Computed values

When ScIn3F6 (space group I4/m) is calculated with DFT (r2SCAN), the average QTAIM charge of Sc is 2.23 e, the average QTAIM charge of In is 0.93 e and the average QTAIM charge of F is -0.84 e. We ran DFT (r2SCAN) on sodium chromium titanium sulfide (Na3CrTi2S6) (space group C2/m, #12) and found that its average QTAIM charge of Na is 0.86 e, its average QTAIM charge of Cr is 1.42 e, its average QTAIM charge of Ti is 1.75 e and its average QTAIM charge of S is -1.25 e. We ran r2SCAN+U on americium zirconium titanium oxide (Am2ZrTiO6) (space group I4/m, #87) and found that its average QTAIM charge of Am is 1.69 e, its average QTAIM charge of Zr is 2.56 e, its average QTAIM charge of Ti is 2.29 e and its average QTAIM charge of O is -1.37 e. We ran DFT (r2SCAN) on V2Mo8Al (space group C2/m) and found that its average QTAIM charge of V is 0.73 e, its average QTAIM charge of Mo is -0.30 e and its average QTAIM charge of Al is 0.93 e. We ran r2SCAN+rVV10 on lead yttrium iodide (PbY2I2) (space group R-3m, #166) and found that its average QTAIM charge of Pb is -2.03 e, its average QTAIM charge of Y is 1.75 e and its average QTAIM charge of I is -0.74 e. When Sb3SeS3 (space group P-1, #2) is calculated with r2SCAN+rVV10, the average QTAIM charge of Sb is 1.05 e, the average QTAIM charge of Se is -0.63 e and the average QTAIM charge of S is -0.84 e. When zinc beryllium sulfide (ZnBe2S3) (space group Fdd2, #43) is calculated with DFT (r2SCAN), the average QTAIM charge of Zn is 0.95 e, the average QTAIM charge of Be is 1.68 e and the average QTAIM charge of S is -1.43 e. When BaCuTeF (space group P4/nmm, #129) is calculated with DFT (r2SCAN), the average QTAIM charge of Ba is 1.56 e, the average QTAIM charge of Cu is 0.22 e, the average QTAIM charge of Te is -0.92 e and the average QTAIM charge of F is -0.86 e. When Ta5GeSi2 (space group I4/mcm, #140) is calculated with DFT (r2SCAN), the average QTAIM charge of Ta is 0.77 e, the average QTAIM charge of Ge is -1.32 e and the average QTAIM charge of Si is -1.26 e. We ran r2SCAN+U on CoInTeO6 (space group P312) and found that its average QTAIM charge of Co is 1.55 e, its average QTAIM charge of In is 2.08 e, its average QTAIM charge of Te is 3.44 e and its average QTAIM charge of O is -1.18 e. When C14H10BrNO2 (space group Cc) is calculated with r2SCAN+rVV10, the average QTAIM charge of C is 0.18 e, the average QTAIM charge of H is 0.12 e, the average QTAIM charge of O is -1.17 e, the average QTAIM charge of N is -1.28 e and the average QTAIM charge of Br is -0.09 e. When intermetallic LaMgZn11 (space group C2/m, #12) is calculated with DFT (r2SCAN), the average QTAIM charge of La is 1.35 e, the average QTAIM charge of Mg is 1.53 e and the average QTAIM charge of Zn is -0.26 e. When intermetallic SrMgPd2Al (space group I-4m2, #119) is calculated with DFT (r2SCAN), the average QTAIM charge of Sr is 1.38 e, the average QTAIM charge of Mg is 1.51 e, the average QTAIM charge of Pd is -2.04 e and the average QTAIM charge of Al is 1.19 e. When intermetallic CaMgCu17 (space group R3m, #160) is calculated with DFT (r2SCAN), the average QTAIM charge of Ca is 1.40 e, the average QTAIM charge of Mg is 1.61 e and the average QTAIM charge of Cu is -0.18 e. We ran DFT (r2SCAN) on YPt2Si (space group Cmcm) and found that its average QTAIM charge of Y is 1.80 e, its average QTAIM charge of Pt is -1.24 e and its average QTAIM charge of Si is 0.68 e. We ran r2SCAN+rVV10 on C10H18P2Sn (space group C2/c, #15) and found that its average QTAIM charge of Sn is 0.72 e, its average QTAIM charge of C is -0.28 e, its average QTAIM charge of P is 1.02 e and its average QTAIM charge of H is 0.00 e.